First-principles data

crystal & space group & system & functional & remark & result \\
\hline
BeSe2TeZn2 & P3m1 & +0.75% isotropic strain within the (10-10) plane & r2SCAN meta-GGA & - & harmonic mean of the directional hole effective masses 0.337 m_e; energy difference ΔE with respect to the unstrained lattice 0.903 meV/atom; ⟨σ∥⟩ (tension positive) 0.908 GPa \\
I6MgSn2 & C2/m & - & GLLB-SC & - & harmonic mean of the directional hole effective masses 1.106 m_e \\
GeHfO8Si2 & P3 & - & r2SCAN meta-GGA & doubtful & harmonic mean of the directional hole effective masses 2.397 m_e \\
Cl6RbTa & R-3m & - & DFT (PBEsol) & - & harmonic mean of the directional hole effective masses 1.828 m_e \\
CdPb4Se5 & I4/mmm & +2% biaxial strain in the (110) plane, other dimensions held & DFT (PBEsol) & doubtful: the gap is so narrow that the bands may be inverted & harmonic mean of the directional hole effective masses 0.201 m_e \\
CH7P7O4 & Pc & - & DFT-LDA & doubtful & harmonic mean of the directional hole effective masses 1.469 m_e \\
AgGa2LiSe8Sn2 & Imm2 & - & r2SCAN meta-GGA & doubtful & harmonic mean of the directional hole effective masses 0.754 m_e \\
Al2As3B2P & Cm & - & DFT (PBEsol) & - & harmonic mean of the directional hole effective masses 0.285 m_e \\
potassium peroxide (KO) & P6_3/mmc & - & PBEsol+D3(BJ) & doubtful & harmonic mean of the directional hole effective masses 2.718 m_e \\
Sc2Si4O11 & P-1 & - & r²SCAN+rVV10 & doubtful & harmonic mean of the directional hole effective masses 5.608 m_e \\
ordered AlP0.4As0.6 & I-4m2 & - & r2SCAN meta-GGA & - & harmonic mean of the directional hole effective masses 0.336 m_e \\
RaCaScPO6 & F-43m & - & MVS & doubtful & harmonic mean of the directional hole effective masses 1.569 m_e \\
InN5Sc3Y & Imm2 & - & r2SCAN meta-GGA & - & harmonic mean of the directional hole effective masses 0.458 m_e; median optical transition energy 5.348 eV \\
Föppl-structure lithium peroxide & - & -3% isotropic strain within the (10-10) plane & r2SCAN meta-GGA & doubtful & harmonic mean of the directional hole effective masses 1.982 m_e \\
ordered Ba0.5SrCa0.5SnTiO6 & R3m & - & r²SCAN+rVV10 & - & harmonic mean of the directional hole effective masses 1.205 m_e \\
double perovskite strontium aluminum niobate & - & under biaxial strain of +2.25% in the (111) plane, other dimensions fixed & r²SCAN+rVV10 & doubtful: the result may have an error that comes from the set-up or the analysis & harmonic mean of the directional hole effective masses 1.270 m_e \\